Calculated properties

Sn$_3$S$_5$Te in P31m, no. 157 was studied in vdW-DF-cx, where its hole effective mass (harmonic mean over directions) equals 0.733 m_e.
Within rVV10, C$_7$H$_8$S in P2$_1$, no. 4 is found to have a hole effective mass (harmonic mean over directions) of 6.420 m_e.
C15H15N3O2 in P-1 (at 2 GPa) was studied in r²SCAN+D3(BJ), where its hole effective mass (harmonic mean over directions) equals 2.297 m_e.
Within rVV10, C16H10ZnN4S4 in C2 (+1% biaxial strain in the (010) plane) is found to have a hole effective mass (harmonic mean over directions) of 4.213 m_e, an E(ε) − E(0) of 0.132 meV/atom and a mean in-plane stress (negative in compression) of 0.158 GPa.
Within rVV10, C$_{20}$H$_{17}$ClN$_2$O$_4$ in P1, no. 1 (pressurized to 3 GPa) (remark: doubtful) is found to have a hole effective mass (harmonic mean over directions) of 2.465 m_e.
Within hybrid DFT (HSE06), KLa2NbO6 in R3 (remark: doubtful) is found to have a hole effective mass (harmonic mean over directions) of 2.964 m_e.
Li4Cl2IBr in I-4 was studied in hybrid DFT (HSE06) (remark: doubtful), where its hole effective mass (harmonic mean over directions) equals 1.937 m_e.
Within DFT (PBEsol), BAl$_6$P$_2$As$_5$ in Imm2, no. 44 is found to have a hole effective mass (harmonic mean over directions) of 0.280 m_e.